When Ag2CdGeO4 (I-4) is calculated with r²SCAN, the enthalpy of formation is -1.03 eV per atom.
We ran r²SCAN on Ti3NbMn6Al2 (P3m1) and found that its enthalpy of formation is -0.21 eV per atom.
When ZnHfSi₂ (Pmm2) is calculated with r²SCAN, the enthalpy of formation is -0.23 eV per atom.
We ran r²SCAN on RuSnYO₆ (P3̄1c) and found that its enthalpy of formation is -2.12 eV per atom.
When B₁₄Se₅ (Cm) is calculated with r²SCAN+rVV10, the enthalpy of formation is -0.17 eV per atom.
When GeV2O6 (P42/mnm) is calculated with r²SCAN, the enthalpy of formation is -2.35 eV per atom.
When RhCrV₄ (Pmma) is calculated with r²SCAN, the enthalpy of formation is -0.22 eV per atom.
We ran r²SCAN+rVV10 on Ni₂Sb₂Se₅ (P3̄m1) and found that its enthalpy of formation is -0.25 eV per atom.
We ran r²SCAN on TiAu6 (C2/m) and found that its enthalpy of formation is -0.22 eV per atom.
We ran r²SCAN+rVV10 on Si(SO4)2 (R-3) and found that its enthalpy of formation is -1.72 eV per atom.
We ran r²SCAN+rVV10 on PtTe (P6₃/mmc) (without spin polarization) and found that its enthalpy of formation is -0.18 eV per atom.
We ran r²SCAN on Cu₃TiSi₃ (C2/m) and found that its enthalpy of formation is -0.24 eV per atom.
We ran r²SCAN on LuSc3O6 (I212121) and found that its enthalpy of formation is -3.85 eV per atom.
When Ti₅Ge (Cmmm) is calculated with r²SCAN, the enthalpy of formation is -0.28 eV per atom.
We ran r²SCAN on Ni2VAl (Fm-3m) and found that its enthalpy of formation is -0.40 eV per atom.
When Al₅Rh₆Co₅ (Pmma) is calculated with GGA-PBEsol, the enthalpy of formation is -0.65 eV per atom.
We ran r²SCAN on BiTi11N11 (I4/mmm) and found that its enthalpy of formation is -1.82 eV per atom.
When SnZr₂Se₅ (Cm) is calculated with r²SCAN+rVV10, the enthalpy of formation is -1.24 eV per atom.
When Ca5La2Mn8O24 (Pm) is calculated with r²SCAN+U, the enthalpy of formation is -2.53 eV per atom.
When Ga₂InHf (P4/mmm) is calculated with r²SCAN, the enthalpy of formation is -0.07 eV per atom.
We ran r²SCAN on Al₂As₃F₁₅ (P31m) and found that its enthalpy of formation is -2.79 eV per atom.
We ran r²SCAN+U on FeLi₂F₄ (P4̄2m) and found that its enthalpy of formation is -2.77 eV per atom.
We ran r²SCAN on Ti₂In₃N₅ (P3) and found that its enthalpy of formation is -0.78 eV per atom.
We ran r²SCAN+rVV10 on ZrRhTe₄ (P6₃/mmc) and found that its enthalpy of formation is -0.66 eV per atom.